gaseous IrCl3(NH2)⁻, triplet, anion of: amidotrichloroiridium; ωB97X-D3(BJ) (remark: a ground state's spin is unsure); maximum Cl–Ir–N valence angle 180 deg